DFT results

Crystal, Method, Shortest Pt-C distance to the leaving ligand in the reactant [Å], Longest Pt-C distance to the leaving ligand in the reactant [Å], Total Wiberg-Mayer bond order to the leaving ligand, Bader charge on the leaving ligand in the reactant [e], Electronic dissociation energy to unrelaxed fragments [kJ/mol]
gas-phase reaction PtCp2 → PtCp + Cp, PBE0-D3(BJ), 2.103, 2.766, 1.18, -0.14, 401